Computed values

one N2 molecule on a suspended 1H-MoS2 monolayer with a MoS₆ vacancy (one Mo plus its six S neighbours) was studied in RPBE-D3(0) on r2SCAN+rVV10 geometries (remark: r2SCAN+rVV10 missed its lab check on the few such cases measured; the empty opening is metastable; one such state, which may not be the lowest), where its energy relative to the free gas (chemisorbed) equals -1.71 eV.
an isolated H2S molecule on unsupported graphene perforated by a one-ring, six-atom pore was studied in r2SCAN+rVV10 (remark: r2SCAN+rVV10 missed its lab check on the few such cases measured; one such state, which may not be the lowest), where its energy relative to the free gas (dissociated and chemisorbed) equals -9.22 eV.